First-principles data

| Formula | System | Theory | Remark | Result |
|---|---|---|---|---|
| a free-standing (111) film of 4 cation layers cut from non-polar orthorhombic (Pbcn) HfO2 | indexed on a 4.9 × 5.7 × 5.2 Å cell, bare | r²SCAN+rVV10 | not checked against measurements; it may have no barrier to the lower form; only metastable | effective coordination number in cation layer 1 from the surface, averaged over both faces 4.9; effective coordination number in cation layer 2 from the surface, averaged over both faces 5.9 |
| free-standing (110) slab of tetragonal (P42/nmc) Hf0.5Zr0.5O2 with 6 cation layers | pristine surface, alternating planes of hafnium and zirconium, indexed using lattice parameters 3.6, 3.6 and 5.2 Å | r²SCAN+rVV10 | not checked against measurements; it may have no barrier to the lower form; only metastable | effective coordination number in cation layer 1 from the surface, averaged over both faces 4.9; effective coordination number in cation layer 2 from the surface, averaged over both faces 6.3; effective coordination number in cation layer 3 from the surface, averaged over both faces 6.6 |
| vacuum-separated ZrO2 (111) slab containing 8 cation planes and constructed from the cubic structure (space group Fm-3m) | pristine surface, fixed symmetry | r²SCAN+rVV10 | not checked against measurements; keeps its phase only while its symmetry is held | effective coordination number in cation layer 1 from the surface, averaged over both faces 7.0; effective coordination number in cation layer 2 from the surface, averaged over both faces 8.0; effective coordination number in cation layer 3 from the surface, averaged over both faces 8.0; effective coordination number in cation layer 4 from the surface, averaged over both faces 8.0 |